formula  space group  case  method  remark  result
WN  #194  niobium atom occupying a tungsten lattice site (Nb_W) (site 2 of 2), 1-in-16 replacement  DFT (PBEsol)  -  D(E) averaged from about 0.4 eV below to about 0.4 eV above E_F 0.336 states/eV per atom
Li2NbOsO6  R-3  Bi substituting for Nb, 1 in 4  DFT (PBEsol)  -  D(E) averaged from about 0.4 eV below to about 0.4 eV above E_F 0.457 states/eV per atom; spin polarisation in the vicinity of the Fermi level 6.51 %
2H-NbSe₂  -  -  DFT (PBE)  doubtful  D(E) averaged from about 0.4 eV below to about 0.4 eV above E_F 0.715 states/eV per atom
Ti₂TaNbAl₁₂  #47  -  optB88-vdW  -  D(E) averaged from about 0.4 eV below to about 0.4 eV above E_F 0.316 states/eV per atom
Pt  Fm-3m  Au substituting for Pt, 1 in 27  DFT (PBE)  doubtful  D(E) averaged from about 0.4 eV below to about 0.4 eV above E_F 1.443 states/eV per atom
WP  P-6m2  -  DFT (PBE)  -  D(E) averaged from about 0.4 eV below to about 0.4 eV above E_F 0.370 states/eV per atom
PtSe₂  -  bismuth atom occupying a platinum lattice site (Bi_Pt) in a sheet, 14.3% Bi substitution  GFN1-xTB (tight binding)  -  D(E) averaged from about 0.4 eV below to about 0.4 eV above E_F 0.256 states/eV per atom
ordered Al₀.₇₅In₀.₂₅  #139  -  r2SCAN meta-GGA  -  D(E) averaged from about 0.4 eV below to about 0.4 eV above E_F 0.393 states/eV per atom; alloy formation energy referenced to the I4/mmm phases of indium and aluminum 173.2 meV/atom